Calculated properties

Within r²SCAN+D3(BJ), a N substitutional on O (next to 1 Ti) in monoclinic potassium dititanate (K$_2$Ti$_2$O$_5$) (C2/m) (1 in every 20 substituted) (remark: doubtful: it includes the strain energy of another functional's geometry) is found to have a substitution energy E$_{sub}$ of 5.51 eV. Within DFT-PBEsol, a Bi substitutional on Sb (site 2 of 2) in hexagonal AgBaSb (P$\bar{6}$m2) (1 in every 12 substituted) is found to have a substitution energy E$_{sub}$ of 0.39 eV. A Cd substitutional on Ga in tetragonal Al$_3$GaY$_2$Zn$_4$ (P$\bar{4}$m2) (1 in every 4 substituted) was studied in MACE-MPA-0 (machine-learned potential), where its substitution energy E$_{sub}$ equals 0.46 eV. Within DFT-r2SCAN, an I substitutional on Se (site 5 of 5) in triclinic Hg$_6$SSe$_5$ (P1) (1 in every 10 substituted) is found to have a substitution energy E$_{sub}$ of 0.09 eV. Within DFT (LDA), In substituting for Ag in Pd2AgSe4 (I41/amd) (1 in 4) (remark: doubtful: it includes the strain energy of another functional's geometry) is found to have a substitution energy E$_{sub}$ of -0.52 eV. Within r²SCAN+D3(BJ), a Sc substitutional on Hf (8-fold site) in tetragonal GeHf$_3$O$_8$ (I$\bar{4}$2m) (1 in every 12 substituted) is found to have a substitution energy E$_{sub}$ of 3.05 eV. An Au substitutional on Al (site 1 of 3) in hexagonal Al$_5$W (P6$_3$22) (1 in every 30 substituted) was studied in r²SCAN+SOC, where its substitution energy E$_{sub}$ equals 1.00 eV. A Cd substitutional on Ti in L12 Pt$_3$Ti (1 in every 8 substituted) was studied in DFT (LDA) (remark: doubtful: it includes the strain energy of another functional's geometry), where its substitution energy E$_{sub}$ equals 1.62 eV.